compound; system; method; remark; result
silicon (100) surface in the 2×1 reconstruction with one iodine atom at each end of every dimer; etch step (*Si)2(*SiI)SiI + NH3(g) → (*Si)2(*SiI)Si(NH2) + HI(g) (NH3 replacing I), 1.18 nm² cell; r²SCAN+rVV10; "includes the strain of a crowded layer; its k-points omit Γ, so the gap may be too wide"; "vacuum-referenced highest occupied eigenvalue of the slab prior to the step -5.53 eV; position of the slab's lowest empty level prior to reaction, with the vacuum level set to zero -4.13 eV; vacuum-referenced energy of the slab's highest occupied state after reaction and desorption of any volatile product -5.42 eV; bottom of the slab's unoccupied states relative to vacuum at the end of the step, with any evolved gas removed -4.03 eV"
α-cristobalite SiO2(101) surface with 4.9 single silanol groups/nm²; reaction O-H* + SiMe4 → O-SiMe3* + CH4 (first ligand exchange), 1.63 nm² cell; r²SCAN+rVV10; -; "position of the slab's highest filled level on the vacuum scale prior to the reaction step -8.31 eV; slab ε_LUMO referenced to the vacuum level (before reaction) -1.60 eV; out-of-plane dipole moment change per cell from the starting surface to the transition state (outward positive) 0.71 e Å"
β-Si3N4(0001) surface with 6.0 NH2 groups and 6.0 NH groups per nm²; etch step (*N)2(*NH)Si(SH) + HF(g) + H2O(g) → (*N)2SiF(SH) + *NH2 + H2O(g) (HF breaking the Si-N back bond (to *NH), with H2O as the proton's relay), 1.50 nm² cell; r²SCAN+rVV10; -; "vacuum-referenced highest occupied eigenvalue of the slab prior to the step -4.55 eV; position of the slab's lowest empty level prior to reaction, with the vacuum level set to zero -0.64 eV"